DFT results

When Ge (Fd-3m) with O on 3.12% of the Ge sites (1.4×10²¹ cm⁻³) (periodic array of neutral dopants, at the undoped r2SCAN lattice, site symmetry mm2) is calculated with r²SCAN (remark: not checked against measurements; the host is distorted throughout the cell; another form is close in energy, and other methods may prefer it), the mean radius R1 of the first coordination shell of O is 2.405 Å, the shortest O nearest-neighbor distance is 1.851 Å, the max. O NN distance is 2.958 Å, the O off-center displacement is 0.99 Å, the average first-nearest-neighbor (1NN) distance at the host site prior to substitution is 2.458 Å and the computed ΔEg from dopant-induced strain only is 0.063 eV.